C10H16N2O3Te4 (space group C2/c) by rVV10 -> volume 12.9 Å³/atom
SrMg4O5 (space group C2/m) by GGA-PBEsol -> volume 11.2 Å³/atom
Mn2Fe2Co3 (space group R3m) by GGA-PBEsol -> volume 10.5 Å³/atom
Zr2SiGeO8 (space group I-4m2) by r²SCAN -> volume 11.4 Å³/atom